Calculated properties

* first transition state in the aqueous cleavage of the Ge-O bond of Ge(OH)2F-OSiH3 (a cluster model of SiGe's oxide) by HF2⁻, 3 further explicit waters, etchant at 1 mol/L, associative path; at this point: Ge-F forms: ωB97M-V/SMD//B3LYP-D4 Ge-O Wiberg bond order (bond to the leaving group) 0.74, intrinsic atomic orbital charge on the central Ge 1.82 e, intrinsic atomic orbital charge on the leaving O -0.98 e, Ge-F Wiberg bond order (forming bond) 0.08
* transition state in the aqueous cleavage of the Ge-O bond of Ge(GeH3)3-OGeH3 (a cluster model of germanium's native oxide) by water, 3 further explicit waters, in pure water, direct path with no adduct; at this point: Ge-O forms, Ge-O breaks and 4 H transfers: ωB97M-V/SMD//B3LYP-D4 Ge-O Wiberg bond order (bond to the leaving group) 0.35, intrinsic atomic orbital charge on the central Ge 0.37 e, intrinsic atomic orbital charge on the leaving O -0.80 e, Ge-O Wiberg bond order (forming bond) 0.29
* the first intermediate in the aqueous cleavage of the Ge-O bond of GeCl3-OGeH3 (a cluster model of GeO2) by acid hydrolysis with H3O⁺, 3 further explicit waters, etchant at 1 mol/L, associative path; at this point: adduct: ωB97M-V/SMD//B3LYP-D4 Ge-O Wiberg bond order (bond to the leaving group) 0.74, intrinsic atomic orbital charge on the central Ge 1.26 e, intrinsic atomic orbital charge on the leaving O -0.87 e
* first intermediate in the aqueous cleavage of the Ge-O bond of Ge(OH)3-OGe(OH)3 (a cluster model of GeO2) by acid hydrolysis with H3O⁺, 3 further explicit waters, etchant at 1 mol/L, associative path; at this point: adduct: ωB97M-V/SMD//B3LYP-D4 Ge-O Wiberg bond order (bond to the leaving group) 0.71, intrinsic atomic orbital charge on the central Ge 1.75 e, intrinsic atomic orbital charge on the leaving O -0.93 e
* the first intermediate in the aqueous cleavage of the Ge-O bond of GeCl2(OH)-OGeH3 (a cluster model of GeO2) by water, 3 further explicit waters, in pure water, associative path; at this point: adduct: ωB97M-V/SMD//B3LYP-D4 Ge-O Wiberg bond order (bond to the leaving group) 0.74, intrinsic atomic orbital charge on the central Ge 1.44 e, intrinsic atomic orbital charge on the leaving O -0.91 e
* second activated complex formed as HCl splits the germanium–oxygen bond of GeCl3-OGeH3 (a cluster mimicking GeO2) in aqueous solution, 3 further explicit waters, etchant at 1 mol/L, its parts already together, associative path; at this point: H transfer: ωB97M-V/SMD//B3LYP-D4 Ge-O Wiberg bond order (bond to the leaving group) 0.51, intrinsic atomic orbital charge on the central Ge 1.10 e, intrinsic atomic orbital charge on the leaving O -0.83 e